{"formula": "a-HfO₂ slab with 6.7 surface OH per nm²", "case": "reaction aniline → aniline* (which only swaps a proton with the surface), 1.19 nm² supercell", "xc": "r²SCAN+rVV10", "remark": "one patch of a glass that a learned potential made; the saddle may be that of another motion", "atoms-in-molecules (AIM) charge of the reacting Hf atom at the transition state [e]": 2.74, "atoms-in-molecules (AIM) charge of the reacting O atom at the transition state [e]": -1.23, "atoms-in-molecules (AIM) charge of the reacting N atom at the transition state [e]": -1.28, "atoms-in-molecules (AIM) charge of the reacting H atom at the transition state [e]": 0.61}